Zn5CdTe5Se (space group Cm)
functional: BLYP
hole eff. mass (directional harmonic avg.): 0.207 m_0

W3S5Se (space group P3m1, trigonal)
functional: GFN1-xTB (tight binding)
remark: doubtful: it relaxed to a cell whose proportions differ from the given one's by over 8%
hole eff. mass (directional harmonic avg.): 0.715 m_0
Hill shear modulus: 39.84 GPa
VRH Young's modulus: 98.28 GPa
C11: 205.1 GPa
C12: 36.50 GPa

Li2GeN2 (space group I4/mmm, tetragonal)
functional: DFT (LDA)
hole eff. mass (directional harmonic avg.): 1.073 m_0

NaBaAgSnSe4 (space group I-4)
functional: r²SCAN+rVV10
hole eff. mass (directional harmonic avg.): 0.834 m_0